First-principles data

According to transition-state theory on RPBE with r2SCAN+rVV10's prefactor, a single chlorine atom on the (111) face of iridium (remark: the same calculation in r2SCAN+rVV10 missed its lab check on barriers) has a single-path hopping rate in the most favourable direction at 25 °C of 2.8e+10 s⁻¹ and a single-path hopping rate in the most favourable direction at 100 °C of 7.5e+10 s⁻¹.